Computed values

| Formula | Symmetry | Case | Theory | Calculated band gap [eV] |
|---|---|---|---|---|
| Hf2 In1 Pd3 (10-10) | No. 164 | 4.0 Å thick | HSE06 | 0.0 |